Simulation summary

DFT-r2SCAN gives NaY₁₁Zr₃TcO₂₄ in No. 1 an enthalpy of formation of -3.54 eV atom⁻¹.

HSE06+D3 gives Li4SrSb2 in R-3m an enthalpy of formation of -0.95 eV atom⁻¹.